DFT results

At the DFT-PBEsol level, Rb₂PdH₆ (space group Fm3̄m) (-1.6% strain applied along the [110] axis) shows a total (electronic + ionic) dielectric constant of 5.8. According to DFT-PBEsol, CaZrP2O8 (space group C2/m) has a total (electronic + ionic) dielectric constant of 16.1. According to DFT (r2SCAN), MgBeZn2S4 (space group P3m1) has a total (electronic + ionic) dielectric constant of 8.0. According to DFT-PBEsol, Rb₂AuI (space group P4/mmm) has a total (electronic + ionic) dielectric constant of 8.5.